α-cristobalite SiO$_2$(101) slab bearing 4.9 single silanols (≡Si-OH) per square nanometer of surface, loss peak (mostly the O-H stretch of weakly hydrogen-bonded OH bonded to Si) in the infrared difference spectrum (after less before, reacting groups only, field normal to the surface, 20 cm-1 line width) of the step O-H* + SiH2I2 → O-SiH2I* + HI, slab model with a cell area of 1.6 nm² by r²SCAN+rVV10 (remark: not checked against measurements; the product may have lower forms) → magnitude of the negative IR difference peak per cell, as the intensity of one line of equal height 8.9 km/mol
β-phase Si$_3$N$_4$ (0001) surface with areal densities of 6.0 NH$_2$/nm² and 6.0 NH/nm², loss peak (mostly the bend of NH bonded to Hf and Si) in the infrared difference spectrum (after less before, reacting groups only, field normal to the surface, 20 cm-1 line width) of the step N-Hf(NH2)(NEtMe)2* + NH3 → N-Hf(NH2)2(NEtMe)* + HNEtMe (earlier: Hf(NEtMe)4 binds at N-H and loses NEtMe as HNEtMe, then NH3 replaces the grafted group's NEtMe with NH2, releasing HNEtMe), slab model with a cell area of 1.5 nm² by r²SCAN+rVV10 (remark: not checked against measurements; the product may have lower forms) → magnitude of the negative IR difference peak per cell, as the intensity of one line of equal height 110 km/mol
Ru(0001) (clean), loss peak (mostly the wag of CH2 bonded to C and three Ru) in the infrared difference spectrum (after less before, reacting groups only, field normal to the surface, 20 cm-1 line width) of the step Et* + H* → C2H6 (earlier: C2H6 dissociates at a bond to H), slab model with a cell area of 1.0 nm² by r²SCAN+rVV10 (remark: not checked against measurements; the product may have lower forms) → magnitude of the negative IR difference peak per cell, as the intensity of one line of equal height 1.9 km/mol